CdLi2P2Zn(11-20) surface (R3m, no. 160), d_slab = 6.3 Å by WC -> ionization potential 4.2 eV
GeO4Zr(100) surface (I-4m2, no. 119), d_slab = 7.6 Å by GGA-PBEsol -> ionization potential 6.7 eV